First-principles data

We ran optB88-vdW//rev-vdW-DF2 on BHF2* → BF2* + H* on Ru(0001) (remark: not checked against measurements) and found that its Δ_rE for separately adsorbed species is -0.12 eV. We ran rev-vdW-DF2 on SiH4* → SiH3* + H* on Mo(111) (remark: not checked against measurements) and found that its Δ_rE for separately adsorbed species is -1.81 eV. When the decomposition of adsorbed cyclic CH(O)CHCHCHCH to adsorbed cyclopentadienyl and adsorbed atomic oxygen on the (111) surface of rhodium is calculated with optB88-vdW//rev-vdW-DF2 (remark: not checked against measurements), the Δ_rE for separately adsorbed species is -0.97 eV. We ran r2SCAN+rVV10 on the reaction C5H13O2Si* + H* → C3H8 + C2H6O2Si* at a full inhibitor layer of trimethoxy(propyl)silane (bound by Si(nPr)(OMe)3 + H* → SiC5H13O2* + CH4O; 2.8 per nm²) on amorphous SiO2 with 4.1 OH per nm² (1.45 nm² cell) (remark: this method missed its lab check on layers' densities and losses; one patch of a glass that a learned potential made; the slab has a lower form) and found that its heat of reaction at the DFT energy level (ΔE), to adsorbed products is -0.83 eV, its reaction energy with products at infinite separation is -0.63 eV and its byproduct desorption energy, E_des is 0.21 eV. We ran rev-vdW-DF2//r2SCAN+rVV10 on the reaction C6H4N3* + H* → benzotriazole at a full inhibitor layer of benzotriazole (bound by benzotriazole + NH2* → C6H4N3* + NH3; 3.4 per nm²) on a-Si3N4 with 4.3 NH2/nm² and 4.3 NH/nm² (cell footprint 1.16 nm²) (remark: r2SCAN+rVV10 missed its lab check on layers' densities and losses; its edge-sharing tetrahedra may be unusually reactive; one patch of a glass that a learned potential made; the slab has a lower form) and found that its heat of reaction at the DFT energy level (ΔE), to adsorbed products is 3.06 eV, its reaction energy with products at infinite separation is 3.48 eV and its byproduct desorption energy, E_des is 0.42 eV.